Computed values

Crystal	Space group	System	Method	Magnetic moment [Bohr magnetons per atom]
Co2PdNi2 intermetallic	I4/mmm	(110) slab, t_film = 3.6 Å	r2SCAN meta-GGA	1.2